[WC] WMo2Al8 (C2/m), Hg substituting for Al (next to 8 Al, 3 Mo and 1 W), 1 in 24 (remark: doubtful: it includes the strain energy of another functional's geometry): substitution energy = 1.1 eV
[r2SCAN] Nb4Cu3 (Cmmm), Pt substituting for Cu, 1 in 12: substitution energy = -1.5 eV
[r2SCAN] rhombohedral magnesium hexafluorostannate (R-3), Bi_Sn defect, site fraction 1/4: substitution energy = 3.4 eV
[optB88-vdW] tetragonal MgTiGa2 (P4/mmm), Al_Mg defect, site fraction 1/8 (remark: doubtful: it includes the strain energy of another functional's geometry): substitution energy = -0.2 eV